compound	space group	system	method	remark	result
Li1 Te2 V1	P6₃/mmc	-1% biaxial strain in the (0001) plane	MS2	-	E_strain 1.684 meV/atom; mean in-plane normal stress in the tension-positive convention -1.204 GPa
Hf1 Mg1 N2	R3̄m	-1.5% uniaxial strain along [0001], other dimensions held	PET-OMAD-S (machine-learned potential)	-	E_strain 2.893 meV/atom; longitudinal stress in uniaxial tension (+) or compression (−) -5.572 GPa
chalcopyrite-type CuPN₂	-	-3.6% uniaxial strain along [001]	PET-OMat-S+D3(BJ) (machine-learned potential)	-	E_strain 7.254 meV/atom; longitudinal stress in uniaxial tension (+) or compression (−) -6.750 GPa
Ge2 Hf1	Cmcm	-1.5% biaxial strain in the (010) plane	MACE-MPA-0 (machine-learned potential)	-	E_strain 6.747 meV/atom; mean in-plane normal stress in the tension-positive convention -4.148 GPa
I1 K1 O6 Sr2	R3̄	-1.5% biaxial strain in the (11-20) plane	DFT-LDA	doubtful: the cells may differ in a second way, such as a distortion that only some of them made, so their differences needn't come from the stated change	E_strain 1.384 meV/atom; mean in-plane normal stress in the tension-positive convention -1.623 GPa
Co3 Si1	Pm3̄m	+0.75% biaxial strain in the (111) plane	SevenNet-l3i5 (machine-learned potential)	-	E_strain 1.379 meV/atom; mean in-plane normal stress in the tension-positive convention 2.748 GPa
Ag1 Al1 S2	P3m1	+1.5% biaxial strain in the (0001) plane	PET-MAD-S 1.6 (machine-learned potential)	-	E_strain 3.839 meV/atom; mean in-plane normal stress in the tension-positive convention 2.187 GPa
cuprite (Cu₂O)	-	+3% biaxial strain in the (110) plane	PET-OMAD-S+D3(BJ) (machine-learned potential)	-	E_strain -1.664 meV/atom; mean in-plane normal stress in the tension-positive convention -0.030 GPa
stannite Cu₂HgSiTe₄	I4̄2m	-0.8% uniaxial strain along [100]	DFT (PBEsol)	-	E_strain 0.223 meV/atom; longitudinal stress in uniaxial tension (+) or compression (−) -0.324 GPa
Al1 K3 P2	Ibam	+2.4% biaxial strain in the (001) plane, other dimensions held	PET-MAD-S 1.6 (machine-learned potential)	-	E_strain 5.069 meV/atom; mean in-plane normal stress in the tension-positive convention 1.089 GPa
Mg1 Pb2 S4 Sn1	P2/m	+1.2% uniaxial strain along [100]	PET-OMat-S (machine-learned potential)	-	E_strain 0.624 meV/atom; longitudinal stress in uniaxial tension (+) or compression (−) 0.692 GPa
B1 PbS	-	+4.5% shear strain between [110] and [001]	DFT-LDA	-	E_strain 2.599 meV/atom; τ 0.820 GPa